Calculated properties

1. InGaN$_{2}$(100) [wurtzite (11-20)] on cubic ZnS(110): r²SCAN+rVV10 with HSE06 band edges valence-band edge of InGaN$_{2}$ above that of ZnS 0.09 eV, conduction-band edge of InGaN$_{2}$ above that of ZnS -1.72 eV
2. I-42d ZnSnAs2(110) on F-43m InAs(110): r²SCAN+rVV10 with dielectric-dependent hybrid r²SCAN band edges (remark: not checked against measurements) valence-band edge of ZnSnAs$_{2}$ above that of InAs 0.06 eV, conduction-band edge of ZnSnAs$_{2}$ above that of InAs 0.40 eV
3. film of FeNi(101) on Cs$_{2}$O(0001): r²SCAN+rVV10 with HSE06 band edges (remark: this method failed a lab check: a barrier's change between two metals on one substrate) n-type Schottky barrier 1.66 eV, p-type Schottky barrier 0.61 eV
4. β-Al$_{0.75}$Ga$_{1.25}$O$_{3}$/β-Al$_{0.5}$Ga$_{1.5}$O$_{3}$ heterojunction on β-Al$_{0.5}$Ga$_{1.5}$O$_{3}$($\bar{2}$01): a dielectric-dependent hybrid+SOC conduction-band edge of β-Al$_{0.5}$Ga$_{1.5}$O$_{3}$ above that of β-Al$_{0.75}$Ga$_{1.25}$O$_{3}$ -0.244 eV, computed E$_{g}$(β-Al$_{0.75}$Ga$_{1.25}$O$_{3}$) 5.886 eV, computed E$_{g}$(β-Al$_{0.5}$Ga$_{1.5}$O$_{3}$) 5.554 eV
5. 4H-SiC–Hf$_{0.8}$Al$_{0.2}$O$_{1.38}$N$_{0.35}$ interface: r²SCAN with hybrid band edges (remark: a learned potential made the glass) hole barrier height 1.08 eV
6. Cu(111) on top of Li$_{2}$O(110): r²SCAN+rVV10 (remark: this method failed a lab check: a work of adhesion's change between two substrates) work of separation 1.11 J m⁻², work of adhesion (limited to the metal's work of cohesion) 1.11 J m⁻², contact angle 114 degrees
7. I-42d AgInSe2(110) on F-43m CuI(110): r²SCAN+rVV10 (remark: not checked against measurements) valence-band edge of AgInSe$_{2}$ above that of CuI -0.75 eV, conduction-band edge of AgInSe$_{2}$ above that of CuI -1.94 eV
8. RhO$_{2}$ on an AlSb(110) substrate: DFT (r2SCAN) γ$_{int}$ -6.77 J m⁻²
9. Cu(001) on LaAlO3(10−14) (rhombohedral perovskite structure): r²SCAN+rVV10 (remark: this method failed a lab check: a work of adhesion's change between two substrates) work of separation 1.20 J m⁻², work of adhesion (limited to the metal's work of cohesion) 1.20 J m⁻², contact angle 114 degrees
10. PtSeS on MoTeS: HSE06 with r²SCAN's spin-orbit shift computed E$_{g}$(MoTeS) 1.490 eV, computed E$_{g}$(PtSeS) 2.111 eV
11. Nb(110) on top of BaO-terminated BaSnO$_{3}$(001): r²SCAN+rVV10 (remark: this method failed its lab check) work of separation 0.99 J m⁻², work of adhesion (limited to the metal's work of cohesion) 0.99 J m⁻², contact angle 127 degrees
12. Pmc21 AlInN2(010) [wurtzite (10-10)] on R-3m AgScO2(0001): r²SCAN+rVV10 work of separation 2.25 J m⁻², d$_{min}$ (film–substrate) 2.12 Å, dipole potential step across the interface 1.06 eV
13. N in place of Si at the interface of C49-TiSi2(010) on Si(001), 1.69×10¹⁴ per cm²: hybrid DFT (HSE06) (remark: another sort of site lies lower; an idealized interface; the same calculation in r2SCAN failed its lab check) n-type Schottky barrier height 0.54 eV, valence-band Schottky barrier 0.61 eV
14. RhTe(10$\bar{1}$0)/Ir(110) interface: r²SCAN+rVV10 work of separation 2.81 J m⁻², d$_{min}$ (film–substrate) 2.79 Å, work function difference (RhTe minus Ir) -0.30 eV
15. hexagonal BN(0001)/BiNbO$_{4}$(110) interface: r²SCAN+rVV10 work of separation 0.24 J m⁻², d$_{min}$ (film–substrate) 2.52 Å, dipole potential step across the interface 0.03 eV
16. Hg0.5Mg0.5S0.0625Te0.9375/CdTe on CdTe(001): HSE06+SOC conduction-band edge of CdTe above that of Hg$_{0.5}$Mg$_{0.5}$S$_{0.0625}$Te$_{0.9375}$ 0.172 eV, valence-band edge of Hg$_{0.5}$Mg$_{0.5}$S$_{0.0625}$Te$_{0.9375}$ above that of CdTe -0.039 eV, computed E$_{g}$(Hg$_{0.5}$Mg$_{0.5}$S$_{0.0625}$Te$_{0.9375}$) 1.133 eV, computed E$_{g}$(CdTe) 1.266 eV